First-principles data

- rocksalt ZnO with 1 Zn replaced by Be in a supercell of 16 formula units, at zero stress: PBEsol (remark: not checked against measurements) energy relative to 0.937 wurtzite ZnO + 0.063 wurtzite BeO 308.4 meV per formula unit